Calculated properties

When ZrTiC in R3m is calculated with PBEsol, the E_form is -0.66 eV/atom.